First-principles data

trigonal Ti2Sn3S10 (No. 164) / rVV10 / V/N: 22.1 Å3/atom
orthorhombic Al2B3N5 (No. 44), ε_biax = -1% in the (001) plane / PET-OMAD-S+D3(BJ) (machine-learned potential) / E_strain: 2.422 meV per atom / average in-plane stress (σ_xx + σ_yy)/2 (tensile > 0): -5.263 GPa
cubic IrPtAl2 (No. 225) / HISS / V/N: 13.7 Å3/atom
orthorhombic InAl4N5 (No. 44) / LDA / ΔH_f: -1.42 eV per atom
tetragonal Hf2GaBi3 (No. 115) / PET-MAD-S 1.6 (machine-learned potential) / V/N: 24.2 Å3/atom
FeSi (Pm-3m), +2% biaxial strain in the (110) plane / HSE12s / lowest optical-branch frequency at the BZ center (negative for an imaginary mode): 263.5 cm⁻¹
monoclinic Ba2In3Sn (No. 8) / r2SCAN / N(E) within ~0.2 eV of E_F: 0.387 states/eV per atom / directionally averaged bare plasma frequency: 2.325 eV / ρ × λ (directional average): 41.68 10⁻¹⁶ Ω m²
monoclinic Nb3W2Mo (No. 10), uniaxial strain ε = +1.5% along [001] / PBEsol / N(E) within ~0.2 eV of E_F: 0.601 states/eV per atom / E_strain: 2.579 meV per atom / uniaxial tensile stress (negative in compression): 3.163 GPa
cubic BaSrAgBi (No. 216), under biaxial strain of +4.5% in the (111) plane, other dimensions fixed / HISS / calculated bandgap: 0.27 eV
Ti4GaGe (P-6m2) / HSE06 / lowest optical-branch frequency at the BZ center (negative for an imaginary mode): 136.1 cm⁻¹
Sc2TiZnC (P4/mmm) / rVV10 (remark: doubtful: it includes the strain energy of another functional's geometry) / ΔH_f: -0.44 eV per atom
cubic ZnTa2N4 (No. 227) / v2-sregTM / m_e*: 0.19 m_e